Formula; Space group; System; Functional; Remark; Result
amorphous 3:2:1 indium-gallium-zinc oxide; -; "O atom (bonded to 3 In and 1 Zn; 2.95 Å from the defect) at an O vacancy holding one H (charge +1; as H on metal; the missing O was bonded to 1 Ga and 3 Zn; nearest metals Ga at 1.8 Å, Zn at 2.1 Å, Zn at 2.4 Å, Zn at 2.5 Å and In at 3.2 Å)"; r²SCAN; "not checked against measurements; a learned potential made the glass; without the cell's charged background, about 0.2 eV higher per unit of positive charge; with the core hole its sign may differ"; "initial-state O 1s core-level binding energy shift relative to the O average in the defect-free film -0.22 eV; ΔEB(O 1s, initial state) with respect to the same site in the defect-free cell -0.03 eV"
half a monolayer of O in threefold-hollow sites on Mo(110), 2×1; -; "band of the bend of SH bonded to three Mo (the higher in wavenumber of 2 such; one mode per cell) at the reacting site after the step H2S → SH* + H* (H2S dissociates at a bond to H), lateral cell size 1.1 nm²"; rev-vdW-DF2; "not checked against measurements; the product may have lower forms"; IIR per cell (E ⊥ surface) 6.7 km/mol
hydroxylated (-111) facet of m-ZrO2 bearing 2.3 terminal and 2.3 bridging OH groups plus 2.3 adsorbed H2O per nm²; -; "C atom (in C2H6Ga; bonded to 3 H and Ga; one of 2 alike) of the adsorbed product of the step O-H* + GaMe3 → O-GaMe2* + CH4, adsorbed at an areal density of 0.75/nm²"; PBEsol ΔSCF on r²SCAN+rVV10 geometries; "its lab check passed, but had no case like this; the product may have lower forms"; C 1s BE (vs. E_vac of the adsorbate-free surface, one-point calibration to experiment) 288.31 eV
monoclinic HfO2; -; hydrogen–niobium defect pair (H_i–Nb_Hf), most favourable atomic arrangement for each defect charge; DD-r²SCAN; "the supercell may bias an open shell's anisotropy; not checked against measurements"; "slope of defect formation energy vs. (001) biaxial tensile strain, charge state +1, Fermi level at VBM -8 meV/%; first derivative of the defect formation energy with respect to tensile strain, [100] uniaxial stress, q = +1, Fermi level pinned at the top of the valence band 28 meV/%"
TaC; Fm-3m; substrate-free layer, 1.79 nm thick, parallel to the (100) plane, 8-atomic-layer-thick film; r²SCAN; this method missed its lab check on elements' work functions; work function 3.57 eV
interstitial H near the interface of amorphous HfO2 on monolayer WSe2; -; 0.4 Å into the monolayer WSe2 from interface 2, bonded to 1 O at charge +1, bonded to 2 Hf at charge -1; HSE06+D3(BJ); one site in one model; "total spin magnetic moment (q = +1) 0.00 Bohr magnetons; nearest-neighbour distance of the H atom (H–O), q = +1 0.957 angstrom; atomic charge of H in the intrinsic atomic orbital basis, charge state +1 0.36 e"
a-Na2Si2O5; -; one He atom, site of lowest insertion energy in one supercell, nearest atom of the unperturbed glass 2.87 Å from its center, tightest contact He–Na 2.87 Å; r²SCAN+rVV10; "not checked against measurements; a learned potential made the glass"; "ΔE_sol (free gas → dissolved state, negative if exothermic) -0.03 eV; zero-point correction to the dissolution energy 0.02 eV"
amorphous 5:1:6 indium-gallium-zinc oxide; -; "Zn atom (bonded to 4 O; 3.05 Å from the defect) at interstitial H (charge -1; as a hydroxyl; nearest metals Zn at 2.3 Å, Zn at 2.6 Å, In at 2.7 Å, In at 2.9 Å and In at 2.9 Å)"; r²SCAN; "such values missed their lab check; a learned potential made the glass; it may ionize in a larger cell; metals trap two of the electrons, and in HSE06 such forms are almost never as stable as charge +1; includes a lasting rearrangement of the glass"; "⁶⁷Zn quadrupole coupling constant (C_Q) 19.8 MHz; asymmetry parameter of the nuclear quadrupole interaction 0.49"